DFT results

Q: What does SCAN give for Mn2BiSbSe4I2 (#8) (remark: doubtful: it includes the strain energy of another functional's geometry)?
A: The formation energy referenced to the C2/m phases of MnSbSe2I and MnBiSe2I is 0.390 meV atom⁻¹.